Relaxed structures from a DFT study of a Ge vacancy near the interface of HfO2 on Ge(001)

They can include metastable forms and reference structures, such as a clean host or a free molecule. Learned potentials proposed many of the starting structures, and made any amorphous part.

A periodic cell (Ge87H4Hf37O86), relaxed in r2SCAN:
214
Lattice="11.3521 0 0 0 11.3521 0 -0.0988 -0.4446 27.7928" pbc="T T T"
Ge 11.09 8.862 0.415
Ge 0.438 2.498 0.488
Ge 8.213 5.55 0.519
Ge 5.899 7.974 0.494
Ge 2.723 0.068 0.603
Ge 8.762 0.048 0.662
Ge 5.178 3.261 0.681
Ge 3.367 5.038 0.676
Ge 9.87 7.071 1.661
Ge 7.111 9.827 1.711
Ge 4.255 1.397 1.946
Ge 1.528 4.124 1.973
Ge 4.268 6.92 1.979
Ge 1.33 9.937 1.96
Ge 10.132 1.449 2.05
Ge 7 4.135 2.055
Ge 11.337 5.649 3.156
Ge 8.521 8.45 3.239
Ge 5.705 11.241 3.215
Ge 2.803 8.438 3.262
Ge 8.554 2.786 3.371
Ge 0.04 -0.043 3.507
Ge 2.837 2.696 3.467
Ge 5.716 5.628 3.493
Ge 7.122 1.286 4.698
Ge 9.968 4.272 4.726
Ge 1.397 7.001 4.676
Ge 4.262 9.859 4.682
Ge 4.277 4.152 4.81
Ge 7.161 7.085 4.806
Ge 9.893 9.84 4.755
Ge 1.45 1.353 4.928
Ge 2.836 5.6 6.127
Ge -0.008 8.425 6.12
Ge 8.499 -0.081 6.177
Ge 5.729 2.717 6.158
Ge 0.002 2.852 6.222
Ge 8.599 5.662 6.225
Ge 5.666 8.469 6.165
Ge 2.891 11.229 6.222
Ge 4.326 1.311 7.604
Ge 9.914 1.377 7.578
Ge 7.134 4.185 7.557
Ge 1.458 4.269 7.643
Ge 4.184 7.057 7.564
Ge 1.427 9.775 7.572
Ge 7.086 9.869 7.6
Ge 10.065 7.042 7.694
Ge -0.006 -0.11 8.937
Ge 5.631 5.592 8.927
Ge 2.875 2.765 8.971
Ge 8.589 2.859 9.033
Ge 8.546 8.466 9.011
Ge 5.655 -0.141 9.064
Ge 2.511 8.125 9.079
Ge 0.423 5.915 9.224
Ge 1.406 1.327 10.319
Ge 7.068 7.01 10.319
Ge 4.09 9.705 10.316
Ge 7.13 1.368 10.387
Ge 4.195 4.248 10.426
Ge 10.117 4.318 10.401
Ge 9.999 9.839 10.468
Ge 2.763 -0.123 11.726
Ge 2.523 5.67 11.736
Ge 8.554 5.687 11.74
Ge 5.573 8.357 11.717
Ge 0.048 2.708 11.806
Ge 5.657 2.762 11.833
Ge 8.588 -0.004 11.897
Ge 0.072 8.36 11.948
Ge 6.995 9.901 13.014
Ge 4.138 1.331 13.132
Ge 7.269 4.102 13.097
Ge 4.096 6.962 13.149
Ge 1.337 4.166 13.294
Ge 1.416 9.916 13.31
Ge 10.025 1.377 13.38
Ge 9.892 7.021 13.354
Ge 5.825 5.627 14.28
Ge 5.486 -0.192 14.43
Ge 10.799 5.088 14.536
Ge 8.114 8.36 14.528
Ge 9.088 3.307 14.609
Ge 3.151 8.743 14.602
Ge 2.616 2.528 14.679
O 6.692 7.204 14.687
Ge 0.222 0.105 14.921
O 4.385 9.97 15.232
O 1.468 1.333 15.531
H 6.313 0.462 15.553
O 5.784 5.179 15.995
H 11.233 5.328 15.97
O 3.534 2.832 16.111
O 2.57 8.444 16.209
O 7.915 8.804 16.238
O 8.682 2.991 16.308
O 2.962 5.613 16.348
O 10.847 10.802 16.347
O 8.415 5.911 16.663
Hf 6.529 7.089 16.849
O -0.009 7.906 17.011
O 4.902 8.017 17.235
O 4.289 0.513 17.321
Hf 1.807 6.895 17.418
O 8.05 0.478 17.489
O 5.755 3 17.496
Hf 7.464 4.154 17.476
Hf 3.957 4.391 17.532
O 2.043 10.632 17.524
Hf 3.976 9.775 17.558
Hf 2.397 1.293 17.719
Hf 6.168 1.073 17.946
O 0.231 5.638 17.921
Hf 0.216 9.701 18.044
O 2.172 3.317 18.093
Hf 9.796 6.698 18.182
Hf 8.134 9.8 18.153
O 6.069 10.252 18.188
O 5.815 5.586 18.354
Hf 9.704 1.536 18.51
O 7.564 7.688 18.513
O 0.468 1.19 18.575
O 9.818 8.601 18.81
O 2.781 5.664 18.884
O 1.852 8.323 18.887
O 9.824 10.882 18.857
O 8.013 2.7 18.979
O 10.436 3.463 18.964
O 8.299 5.238 18.965
Hf 0.882 4.259 19.283
O 3.921 9.882 19.574
O 2.858 1.113 19.748
O 5.726 0.954 19.848
O 4.223 3.747 19.856
Hf 6.752 6.421 19.926
O 0.565 10.203 20.061
O 7.718 10.168 20.129
O 10.208 6.136 20.172
Hf 9.046 4.015 20.467
O 5.94 8.148 20.51
O 10.054 1.372 20.607
Hf 5.714 10.227 20.57
Hf 0.971 0.85 20.661
O 1.235 2.87 20.821
Hf 3.384 5.425 20.841
Hf 2.397 9.091 20.751
Hf 4.411 2.078 20.886
O 1.229 5.441 21.006
Hf 9.547 10.4 20.967
O 7.826 5.426 21.332
O 3.329 7.349 21.329
O 5.347 5.771 21.471
O 10.444 3.926 21.913
Hf 10.969 6.741 21.93
O 9.529 8.579 21.901
O 4.163 9.54 22.039
O 2.007 10.837 21.985
O 8.053 3.01 22.059
O 0.886 8.317 22.137
O 5.423 0.315 22.214
O 10.897 -0.131 22.363
O 8.357 0.141 22.357
Hf 5.151 7.751 22.402
O 3.205 1.745 22.471
O 5.335 3.135 22.485
O 3.034 4.388 22.529
Hf 1.009 3.893 22.624
Hf 9.665 1.842 22.742
O 6.741 9.21 22.725
Hf 6.76 4.49 22.77
Hf 3.642 -0.126 23.29
O 0.353 2.053 23.39
O 9.531 6.439 23.351
O 6.763 6.69 23.375
O 0.637 5.723 23.526
Hf 0.595 9.877 23.451
Hf 8.377 8.204 23.642
Hf 6.799 -0.189 23.733
Hf 3.859 3.199 23.967
O 4.598 7.486 24.333
O 2.432 9.872 24.305
O 9.56 3.406 24.425
O 10.325 9.062 24.437
O 9.279 0.983 24.613
O 4.999 10.426 24.618
O 6.71 1.628 24.735
O 1.877 3.695 24.668
O 7.391 4.533 24.731
O 4.897 4.723 24.761
O 3.113 1.395 24.915
O 7.968 9.889 24.891
O 0.288 -0.137 25.135
Hf 9.383 5.384 25.062
Hf 1.139 1.723 25.235
Hf 6.085 6.304 25.292
Hf 1.456 5.732 25.443
O 8.128 6.999 25.462
Hf 8.246 2.455 25.623
Hf 3.681 8.877 25.557
Hf 9.711 10.637 25.588
O 2.181 7.531 25.683
O 11.008 5.745 26.166
O 11.215 2.489 26.656
O 5.239 7.811 26.652
O 8.644 4.126 26.948
O 2.623 4.973 26.921
H 0.321 8.075 26.891
O 8.508 0.607 26.989
H 5.564 2.42 27.064
O 3.392 9.949 27.242
O 1.586 0.888 27.588
O 6.716 6.065 27.612
O 9.866 9.795 27.586

A periodic cell (Ge87H4Hf37O86, charge +2), relaxed in r2SCAN:
214
Lattice="11.3521 0 0 0 11.3521 0 -0.0988 -0.4446 27.7928" pbc="T T T"
Ge 11.072 8.819 0.437
Ge 0.41 2.437 0.485
Ge 5.851 7.947 0.52
Ge 2.687 0.021 0.638
Ge 3.328 4.987 0.645
Ge 8.152 5.517 0.556
Ge 8.747 0.006 0.697
Ge 5.152 3.221 0.682
Ge 9.836 7.03 1.668
Ge 7.087 9.788 1.721
Ge 4.229 1.362 1.95
Ge 1.501 4.073 1.967
Ge 4.222 6.873 1.976
Ge 1.309 9.887 1.987
Ge 10.114 1.416 2.073
Ge 6.957 4.09 2.081
Ge 11.315 5.604 3.145
Ge 8.499 8.418 3.243
Ge 5.69 11.215 3.213
Ge 2.781 8.392 3.271
Ge 8.532 2.753 3.382
Ge 2.824 2.66 3.471
Ge 5.68 5.598 3.502
Ge 0.023 11.268 3.522
Ge 7.101 1.256 4.699
Ge 9.954 4.24 4.729
Ge 1.372 6.959 4.667
Ge 4.251 9.82 4.675
Ge 4.241 4.128 4.817
Ge 7.154 7.044 4.813
Ge 9.878 9.796 4.761
Ge 1.435 1.317 4.935
Ge 5.719 2.702 6.144
Ge 2.782 5.563 6.13
Ge 11.32 8.356 6.119
Ge -0.017 2.821 6.219
Ge 8.605 5.63 6.242
Ge 5.683 8.469 6.157
Ge 2.922 11.21 6.223
Ge 8.492 11.245 6.162
Ge 7.115 4.169 7.548
Ge 4.233 6.962 7.51
Ge 1.331 9.806 7.531
Ge 4.328 1.311 7.608
Ge 9.896 1.352 7.564
Ge 7.112 9.842 7.605
Ge 1.447 4.212 7.654
Ge 10.068 7.012 7.741
Ge 2.88 8.479 8.85
Ge 5.657 5.568 8.948
Ge -0.03 -0.085 8.953
Ge 5.746 -0.08 9.033
Ge 2.884 2.743 8.975
Ge 8.554 2.819 8.996
Ge 8.553 8.456 9.034
Ge 0.251 5.67 9.259
Ge 1.399 1.334 10.314
Ge 7.072 7.011 10.327
Ge 7.156 1.393 10.418
Ge 4.215 4.22 10.416
Ge 4.221 9.825 10.35
Ge 10.004 4.216 10.454
Ge 9.974 9.873 10.47
Ge 2.529 5.647 11.642
Ge 2.764 -0.108 11.701
Ge 5.607 8.373 11.727
Ge 0.023 2.681 11.813
Ge 5.665 2.768 11.846
Ge 8.512 5.669 11.766
Ge 8.611 0.024 11.932
Ge -0.009 8.487 12.013
Ge 7.001 9.942 13.017
Ge 4.133 1.324 13.085
Ge 4.061 7.003 13.107
Ge 7.215 4.127 13.15
Ge 1.314 4.183 13.237
Ge 1.417 9.989 13.322
Ge 10.036 1.401 13.438
Ge 9.871 7.017 13.351
Ge 5.767 5.67 14.307
Ge 5.503 -0.132 14.425
Ge 10.821 5.112 14.534
Ge 8.096 8.382 14.503
Ge 2.692 2.59 14.597
Ge 9.077 3.357 14.615
Ge 3.163 8.798 14.579
O 6.675 7.236 14.677
Ge 0.306 0.23 14.995
O 4.428 9.998 15.209
H 6.315 0.579 15.512
O 1.58 1.444 15.55
O 3.905 3.129 15.667
O 5.792 5.279 16.027
H 11.274 5.328 15.969
O 3.039 5.623 16.181
O 2.671 8.426 16.18
O 7.96 8.815 16.203
O 8.697 3.04 16.294
O 10.981 10.834 16.396
O 8.462 5.941 16.667
Hf 6.622 7.135 16.878
O 0.17 7.813 16.909
Hf 4.105 4.389 17.331
O 4.947 7.977 17.316
O 4.331 0.676 17.4
O 5.859 3.034 17.44
Hf 1.954 6.814 17.356
O 2.183 10.623 17.384
O 8.199 0.537 17.533
Hf 7.56 4.204 17.541
Hf 4.141 9.791 17.52
O 2.351 3.231 17.841
O 6.148 10.352 17.778
Hf 2.438 1.195 17.926
O 0.34 5.599 17.907
Hf 0.472 9.585 17.942
Hf 6.246 1.129 18.004
Hf 9.926 6.793 18.096
Hf 8.2 9.895 18.122
O 5.991 5.587 18.385
O 9.909 8.826 18.379
O 7.665 7.747 18.538
O 0.455 1.232 18.648
Hf 9.721 1.547 18.642
O 2.961 5.57 18.737
O 2.001 8.271 18.812
O 10.473 3.517 18.918
O 7.997 2.714 19.008
O 8.489 5.27 19.017
Hf 1.016 4.114 19.12
O 9.717 11.031 19.371
O 4.032 9.872 19.564
O 5.738 0.869 19.898
O 2.843 1.047 19.889
O 4.275 3.64 19.877
O 0.871 10.238 19.867
Hf 6.891 6.473 19.957
O 10.336 6.688 20.035
O 7.528 10.085 20.046
Hf 9.119 3.966 20.497
O 5.948 8.125 20.591
Hf 0.833 0.804 20.743
Hf 3.454 5.37 20.731
Hf 2.414 9.072 20.711
O 10.004 1.825 20.771
O 1.202 2.83 20.774
O 1.356 5.347 20.787
Hf 5.644 10.212 20.76
Hf 4.43 2.028 20.959
Hf 9.162 10.314 21.2
O 3.341 7.294 21.275
O 7.922 5.45 21.364
O 5.406 5.73 21.456
O 10.515 4.511 21.827
Hf 10.866 6.714 21.92
O 9.345 8.485 21.974
O 8.092 3.073 22.127
O 0.824 8.336 22.055
O 4.072 9.499 22.095
O 1.914 10.847 22.062
O 10.777 -0.19 22.207
O 5.332 0.294 22.338
O 8.164 0.192 22.421
Hf 5.078 7.677 22.408
O 3.171 1.745 22.518
Hf 1.036 3.974 22.492
O 3.072 4.386 22.48
O 5.354 3.115 22.561
Hf 9.538 1.804 22.813
Hf 6.758 4.522 22.755
O 6.676 9.23 22.785
O 0.236 2.115 23.248
Hf 3.525 -0.127 23.366
O 0.797 5.831 23.442
O 6.701 6.669 23.426
Hf 0.544 9.837 23.396
O 9.519 6.442 23.484
Hf 8.287 8.137 23.767
Hf 6.655 -0.244 23.922
Hf 3.807 3.203 23.973
O 2.337 9.798 24.339
O 4.53 7.461 24.359
O 10.264 9.061 24.43
O 9.481 3.343 24.458
O 1.797 3.69 24.575
O 9.162 0.912 24.654
O 7.296 4.503 24.746
O 4.894 10.414 24.707
O 2.981 1.375 24.933
O 6.606 1.585 24.873
O 4.763 4.712 24.882
O 0.206 -0.1 25.026
O 7.904 9.844 24.992
Hf 1.015 1.776 25.126
Hf 9.289 5.335 25.123
Hf 5.984 6.253 25.338
Hf 1.423 5.707 25.393
O 8.046 6.951 25.549
Hf 3.592 8.82 25.605
Hf 9.693 10.598 25.617
Hf 8.174 2.402 25.694
O 2.127 7.486 25.809
O 10.977 5.675 26.113
O 11.176 2.435 26.657
O 5.18 7.774 26.685
O 2.536 4.849 26.901
H 0.304 8.014 26.917
O 8.484 0.583 27.043
O 8.579 4.087 26.985
H 5.561 2.369 27.078
O 3.367 9.899 27.294
O 1.507 0.786 27.631
O 9.86 9.764 27.615
O 6.645 6.017 27.662

A periodic cell (Ge87H4Hf37O86, charge +1, net moment 1 μB), relaxed in r2SCAN:
214
Lattice="11.3521 0 0 0 11.3521 0 -0.0988 -0.4446 27.7928" pbc="T T T"
Ge 0.345 2.397 0.481
Ge 8.159 5.494 0.54
Ge 5.866 7.921 0.501
Ge 11.144 8.713 0.483
Ge 2.647 0.011 0.644
Ge 5.127 3.191 0.646
Ge 3.296 4.947 0.624
Ge 8.843 11.211 0.713
Ge 9.846 6.98 1.694
Ge 7.1 9.744 1.726
Ge 4.218 1.342 1.938
Ge 1.469 4.045 1.946
Ge 4.21 6.849 1.936
Ge 6.943 4.057 2.043
Ge 1.319 9.861 2.022
Ge 10.108 1.357 2.099
Ge 11.319 5.574 3.167
Ge 5.691 11.197 3.2
Ge 2.803 8.371 3.282
Ge 8.506 8.379 3.258
Ge 8.515 2.723 3.366
Ge 2.802 2.641 3.456
Ge 5.669 5.574 3.467
Ge 0.038 11.242 3.554
Ge 7.094 1.238 4.696
Ge 9.947 4.208 4.722
Ge 1.381 6.944 4.679
Ge 4.267 9.805 4.684
Ge 4.23 4.116 4.798
Ge 7.131 7.019 4.802
Ge 9.885 9.771 4.775
Ge 1.451 1.297 4.949
Ge 5.705 2.694 6.131
Ge 2.807 5.567 6.144
Ge -0.004 8.36 6.143
Ge -0.009 2.802 6.213
Ge 8.591 5.614 6.22
Ge 5.673 8.438 6.172
Ge 2.916 11.185 6.237
Ge 8.494 11.23 6.158
Ge 7.111 4.159 7.533
Ge 4.332 1.301 7.603
Ge 9.907 1.335 7.555
Ge 1.444 4.214 7.64
Ge 4.204 6.999 7.559
Ge 1.407 9.751 7.584
Ge 7.109 9.836 7.594
Ge 10.054 7.001 7.714
Ge -0.003 -0.104 8.929
Ge 5.662 5.579 8.928
Ge 5.736 -0.1 9.031
Ge 2.89 2.753 8.964
Ge 8.55 2.804 8.979
Ge 8.555 8.456 9.021
Ge 2.73 8.29 9.078
Ge 0.254 5.699 9.234
Ge 1.415 1.33 10.297
Ge 7.07 7.023 10.326
Ge 4.219 9.799 10.308
Ge 7.154 1.382 10.394
Ge 4.231 4.238 10.401
Ge 10.011 4.223 10.387
Ge 9.984 9.88 10.45
Ge 2.579 5.702 11.646
Ge 2.822 -0.088 11.674
Ge 8.546 5.686 11.725
Ge 5.616 8.406 11.735
Ge 0.033 2.707 11.761
Ge 5.691 2.787 11.825
Ge 8.621 0.037 11.918
Ge 0.042 8.499 11.964
Ge 7.019 9.96 13.034
Ge 4.168 1.355 13.082
Ge 7.26 4.147 13.113
Ge 4.089 7.04 13.145
Ge 1.332 4.201 13.18
Ge 9.916 7.034 13.305
Ge 1.481 9.997 13.27
Ge 10.064 1.432 13.392
Ge 5.823 5.699 14.263
Ge 5.503 -0.119 14.442
Ge 10.853 5.131 14.492
Ge 8.165 8.409 14.496
Ge 2.71 2.63 14.574
Ge 9.109 3.377 14.591
Ge 3.162 8.826 14.63
O 6.734 7.268 14.666
Ge 0.376 0.259 14.878
O 4.385 10.066 15.25
O 1.623 1.462 15.523
H 6.3 0.567 15.559
O 3.845 3.264 15.679
H -0.043 5.393 15.916
O 5.812 5.297 15.99
O 2.551 8.545 16.221
O 8.032 8.865 16.212
O 11.04 10.831 16.244
O 8.692 3.078 16.275
O 3 5.798 16.252
O 8.457 5.991 16.647
Hf 6.598 7.168 16.831
O -0.036 7.969 17.043
O 4.974 8.128 17.195
Hf 4.042 4.517 17.336
O 4.316 0.672 17.428
Hf 1.844 6.958 17.41
O 8.069 0.61 17.534
O 5.783 3.1 17.483
Hf 7.497 4.228 17.464
Hf 4.085 9.874 17.611
O 2.119 10.677 17.578
O 2.332 3.326 17.882
O 0.281 5.675 17.875
Hf 2.4 1.28 17.989
Hf 0.301 9.774 17.971
Hf 6.207 1.213 18.069
Hf 8.128 9.916 18.099
O 6.144 10.381 18.088
Hf 9.848 6.773 18.178
O 5.849 5.688 18.329
O 7.639 7.796 18.496
Hf 9.713 1.601 18.603
O 0.469 1.312 18.652
O 9.918 10.899 18.652
O 2.856 5.658 18.794
O 10.459 3.547 18.924
O 8.312 5.328 18.942
O 1.931 8.389 18.867
O 8.007 2.792 18.977
O 9.949 8.634 19.036
Hf 0.99 4.23 19.137
O 4.065 9.93 19.628
O 2.83 1.084 19.937
Hf 6.785 6.518 19.915
O 5.784 0.96 19.978
O 4.224 3.699 19.975
O 0.594 10.3 20.022
O 10.239 6.155 20.087
O 7.867 10.241 20.132
Hf 9.125 4.169 20.438
O 5.997 8.227 20.549
O 10.019 1.454 20.651
O 1.189 2.916 20.74
Hf 2.447 9.143 20.727
Hf 9.809 9.961 20.703
Hf 3.404 5.421 20.793
Hf 5.846 10.291 20.779
Hf 0.866 0.91 20.898
O 1.302 5.411 20.868
Hf 4.428 2.065 21.037
O 7.867 5.552 21.311
O 3.341 7.381 21.259
O 5.365 5.8 21.428
O 10.478 4.379 21.923
Hf 10.892 6.628 21.929
O 9.408 8.363 21.851
O 8.097 3.133 21.987
O 0.796 8.297 21.962
O 4.131 9.578 22.074
O 1.915 10.838 22.078
O 10.718 10.964 22.267
O 5.316 0.364 22.378
Hf 5.093 7.777 22.395
O 3.113 1.781 22.528
Hf 0.988 3.939 22.518
O 8.065 0.327 22.562
O 3.027 4.454 22.557
Hf 9.415 1.698 22.704
O 5.313 3.152 22.655
Hf 6.765 4.547 22.701
O 6.67 9.296 22.74
O 0.28 1.934 23.037
O 6.7 6.752 23.348
Hf 3.534 -0.126 23.393
O 9.503 6.406 23.434
Hf 0.57 9.727 23.401
O 0.762 5.824 23.462
Hf 8.319 8.159 23.657
Hf 6.685 -0.198 23.94
Hf 3.723 3.258 24.029
O 2.42 9.662 24.232
O 4.533 7.476 24.32
O 9.501 3.356 24.432
O 10.306 8.925 24.403
O 1.642 3.629 24.572
O 7.258 4.649 24.633
O 9.617 0.909 24.681
O 4.876 10.458 24.75
O 2.842 1.353 24.916
O 7.996 9.873 24.909
O 6.968 1.525 25.019
Hf 0.85 1.665 25.024
O 4.69 4.733 24.961
O 0.375 -0.322 25.086
Hf 9.237 5.346 25.091
Hf 5.995 6.285 25.274
Hf 1.375 5.68 25.417
O 8.041 7.018 25.479
Hf 3.598 8.801 25.614
Hf 9.793 10.473 25.606
Hf 8.579 2.247 25.838
O 2.149 7.434 25.826
O 10.926 5.682 26.113
O 10.989 2.282 26.642
O 5.207 7.786 26.665
O 8.579 4.086 26.942
O 2.454 4.747 26.886
O 8.655 0.42 27.042
H 5.524 2.336 27.044
H 0.44 7.907 27
O 3.293 9.899 27.267
O 6.685 6.021 27.627
O 9.931 9.621 27.614
O 1.457 0.774 27.65

A periodic cell (Ge87H4Hf37O86, net moment 2 μB), relaxed in r2SCAN:
214
Lattice="11.3521 0 0 0 11.3521 0 -0.0988 -0.4446 27.7928" pbc="T T T"
Ge 0.333 2.398 0.481
Ge 8.146 5.489 0.539
Ge 5.857 7.918 0.501
Ge 11.13 8.706 0.482
Ge 2.636 0.014 0.639
Ge 5.111 3.19 0.644
Ge 3.283 4.946 0.629
Ge 8.83 11.207 0.711
Ge 9.833 6.976 1.695
Ge 7.087 9.742 1.724
Ge 4.205 1.34 1.937
Ge 1.456 4.042 1.949
Ge 4.195 6.85 1.932
Ge 6.928 4.052 2.039
Ge 1.31 9.857 2.014
Ge 10.096 1.356 2.093
Ge 11.305 5.57 3.171
Ge 5.677 11.195 3.202
Ge 2.791 8.372 3.284
Ge 8.492 8.377 3.256
Ge 8.5 2.717 3.364
Ge 2.787 2.634 3.457
Ge 5.651 5.57 3.46
Ge 0.026 11.237 3.545
Ge 7.081 1.234 4.702
Ge 9.927 4.2 4.722
Ge 1.368 6.942 4.681
Ge 4.256 9.809 4.69
Ge 4.216 4.11 4.796
Ge 7.106 7.018 4.79
Ge 9.871 9.773 4.769
Ge 1.435 1.286 4.944
Ge 5.688 2.688 6.138
Ge 2.799 5.559 6.141
Ge -0.023 8.364 6.138
Ge 11.328 2.787 6.208
Ge 8.554 5.61 6.201
Ge 5.662 8.434 6.173
Ge 2.895 11.183 6.244
Ge 8.482 11.226 6.165
Ge 7.095 4.15 7.541
Ge 4.312 1.304 7.617
Ge 9.896 1.325 7.568
Ge 1.416 4.207 7.623
Ge 4.192 7.004 7.555
Ge 1.404 9.74 7.588
Ge 7.096 9.836 7.605
Ge 10.005 6.992 7.672
Ge -0.009 -0.121 8.942
Ge 5.644 5.581 8.932
Ge 5.709 -0.112 9.047
Ge 2.866 2.766 8.978
Ge 8.539 2.8 8.992
Ge 8.553 8.455 9.024
Ge 2.68 8.234 9.083
Ge 0.214 5.724 9.155
Ge 1.408 1.322 10.311
Ge 7.065 7.02 10.33
Ge 4.185 9.77 10.307
Ge 7.143 1.37 10.404
Ge 10.018 4.233 10.373
Ge 4.189 4.275 10.421
Ge 10.02 9.832 10.48
Ge 2.817 -0.103 11.69
Ge 8.554 5.689 11.724
Ge 2.567 5.766 11.713
Ge 5.613 8.404 11.743
Ge 0.035 2.722 11.764
Ge 5.672 2.795 11.823
Ge 8.634 0.024 11.914
Ge 0.149 8.397 11.938
Ge 7.033 9.953 13.042
Ge 4.161 1.356 13.09
Ge 7.269 4.137 13.105
Ge 1.339 4.204 13.202
Ge 4.12 7.032 13.19
Ge 9.935 7.039 13.306
Ge 1.487 9.979 13.303
Ge 10.082 1.417 13.4
Ge 5.858 5.694 14.273
Ge 5.517 -0.112 14.44
Ge 10.838 5.119 14.495
Ge 8.193 8.407 14.505
Ge 2.702 2.63 14.594
Ge 9.112 3.354 14.582
Ge 3.193 8.826 14.642
O 6.764 7.264 14.685
Ge 0.397 0.241 14.887
O 4.406 10.078 15.272
H 6.309 0.581 15.56
O 1.629 1.458 15.565
O 3.841 3.25 15.711
H 11.291 5.372 15.92
O 5.844 5.286 16.003
O 2.583 8.551 16.244
O 8.041 8.871 16.228
O 8.691 3.073 16.277
O 3.016 5.802 16.263
O 11.034 10.848 16.27
O 8.474 5.994 16.658
Hf 6.614 7.169 16.836
O -0.029 7.972 17.039
O 4.999 8.137 17.205
Hf 4.048 4.515 17.346
O 4.323 0.667 17.434
Hf 1.85 6.962 17.411
O 8.07 0.599 17.532
O 5.788 3.1 17.498
Hf 7.502 4.228 17.454
Hf 4.084 9.874 17.604
O 2.12 10.674 17.588
O 2.33 3.332 17.899
O 0.287 5.682 17.881
Hf 2.399 1.283 17.964
Hf 0.298 9.776 17.971
Hf 6.215 1.214 18.07
Hf 8.132 9.913 18.108
O 6.147 10.376 18.149
Hf 9.854 6.769 18.177
O 5.847 5.692 18.339
O 7.652 7.79 18.508
Hf 9.717 1.601 18.595
O 0.475 1.306 18.66
O 9.915 10.901 18.674
O 2.855 5.663 18.804
O 10.464 3.546 18.918
O 8.313 5.317 18.944
O 1.924 8.381 18.877
O 8.013 2.781 18.976
O 9.958 8.632 19.037
Hf 0.991 4.239 19.144
O 4.05 9.93 19.625
O 2.832 1.094 19.926
Hf 6.79 6.514 19.916
O 5.788 0.974 19.979
O 4.228 3.707 19.977
O 0.598 10.297 20.023
O 10.239 6.148 20.09
O 7.875 10.234 20.148
Hf 9.126 4.156 20.436
O 5.993 8.224 20.542
O 10.026 1.477 20.651
O 1.194 2.921 20.744
Hf 2.444 9.142 20.726
Hf 9.813 9.951 20.708
Hf 5.84 10.289 20.748
Hf 3.404 5.425 20.799
Hf 0.872 0.914 20.884
O 1.302 5.417 20.879
Hf 4.423 2.067 21.031
O 7.87 5.545 21.312
O 3.34 7.382 21.268
O 5.367 5.801 21.434
O 10.478 4.371 21.925
Hf 10.891 6.622 21.932
O 9.406 8.351 21.852
O 8.094 3.129 21.989
O 0.789 8.298 21.964
O 4.135 9.58 22.068
O 1.915 10.84 22.074
O 10.718 10.966 22.264
O 5.319 0.362 22.368
Hf 5.099 7.782 22.395
O 3.114 1.78 22.528
Hf 0.989 3.937 22.524
O 8.073 0.329 22.563
O 3.027 4.452 22.56
Hf 9.422 1.703 22.704
O 5.312 3.152 22.656
Hf 6.765 4.545 22.701
O 6.675 9.291 22.739
O 0.283 1.935 23.047
O 6.702 6.751 23.349
Hf 3.539 -0.128 23.385
O 9.503 6.4 23.438
Hf 0.57 9.732 23.4
O 0.76 5.82 23.466
Hf 8.318 8.155 23.659
Hf 6.688 -0.2 23.927
Hf 3.724 3.255 24.031
O 2.422 9.661 24.224
O 4.534 7.476 24.317
O 9.494 3.356 24.43
O 10.307 8.926 24.4
O 1.645 3.627 24.576
O 7.252 4.648 24.634
O 9.618 0.908 24.681
O 4.878 10.457 24.743
O 2.848 1.352 24.916
O 7.996 9.872 24.906
O 6.966 1.522 25.012
Hf 0.856 1.661 25.033
O 4.686 4.733 24.965
O 0.376 -0.325 25.087
Hf 9.233 5.342 25.096
Hf 5.992 6.285 25.277
Hf 1.374 5.677 25.421
O 8.039 7.017 25.481
Hf 3.597 8.802 25.611
Hf 9.791 10.473 25.606
Hf 8.574 2.243 25.836
O 2.151 7.432 25.821
O 10.923 5.678 26.113
O 10.982 2.286 26.638
O 5.202 7.789 26.663
O 8.573 4.083 26.939
O 2.444 4.744 26.887
O 8.648 0.418 27.037
H 5.501 2.336 27.039
H 0.412 7.902 26.991
O 3.28 9.907 27.253
O 1.449 0.78 27.639
O 6.674 6.018 27.619
O 9.92 9.618 27.609
